At the r²SCAN level, an O atom (bonded to 3 In and 1 Zn; 3.06 Å from the defect) at interstitial H (charge +1; as a hydroxyl; nearest metals Zn at 2.4 Å, Zn at 2.5 Å, Zn at 2.6 Å, Zn at 2.7 Å and In at 2.7 Å) in non-crystalline In-Zn oxide of metal composition In:Zn = 1:2 (remark: not checked against measurements; a learned potential made the glass; without the cell's charged background, about 0.2 eV higher per unit of positive charge; with the core hole its sign may differ) shows an initial-state O 1s binding-energy shift (relative to its element's mean in the defect-free film) of 0.09 eV and an initial-state O 1s binding-energy shift (relative to the same atom without the defect) of 0.13 eV.
According to r²SCAN, an O atom (bonded to 2 Ga and 2 Zn; to 1 In and 2 Ga without the defect; 2.35 Å from the defect) at interstitial H (charge -1; as H on metal; nearest metals In at 1.8 Å, Ga at 1.9 Å, Ga at 2.7 Å, Ga at 3.2 Å and In at 3.2 Å) in non-crystalline In–Ga–Zn oxide with [In]:[Ga]:[Zn] = 2:1:1 (remark: not checked against measurements; a learned potential made the glass; the structure isn't a minimum in HSE06; usually not the lowest form at this charge; includes a lasting rearrangement of the glass; without the cell's charged background, about 0.2 eV higher per unit of positive charge; with the core hole its sign may differ) has an initial-state O 1s binding-energy shift (relative to its element's mean in the defect-free film) of 0.29 eV and an initial-state O 1s binding-energy shift (relative to the same atom without the defect) of 0.04 eV.